Calculated properties

- YCu₄As₂ in P4₂/mnm, (100) surface plane, film thickness 11.0 Å: N12 density of states N(E) averaged over approximately EF ± 0.2 eV 0.248 states/eV per atom
- Ag₅Al in P-62m, (10-10) surface plane, film thickness 12.8 Å: hybrid DFT (HSE06) (remark: doubtful) density of states N(E) averaged over approximately EF ± 0.2 eV 0.233 states/eV per atom
- HfTaAu in P4/nmm, (100) surface plane, film thickness 6.9 Å: DFT (r2SCAN) density of states N(E) averaged over approximately EF ± 0.2 eV 0.991 states/eV per atom
- AgAl, (100) slab, around 9 Å thick, {110} surface in the parent cubic setting, substitutional Sn on the outermost Al sites: DFT (r2SCAN) (remark: doubtful) density of states N(E) averaged over approximately EF ± 0.2 eV 0.305 states/eV per atom
- BaIr in P6₃/mmc: DFT (PBEsol) density of states N(E) averaged over approximately EF ± 0.2 eV 1.405 states/eV per atom
- Fe₈Pt in I4/mmm, (100) surface plane, film thickness 17.1 Å: DFT (PBEsol) density of states N(E) averaged over approximately EF ± 0.2 eV 1.011 states/eV per atom, spin polarization ratio near the Fermi energy -13.81 %, highest spin magnetic moment among all atomic sites 2.956 μ_B
- Ti2Ga3 in P4/m, (110) surface, 17.6 Å film: hybrid DFT (HSE06) density of states N(E) averaged over approximately EF ± 0.2 eV 0.445 states/eV per atom
- La₄Au₂Ag₃ in P-3m1: DFT (r2SCAN) density of states N(E) averaged over approximately EF ± 0.2 eV 0.737 states/eV per atom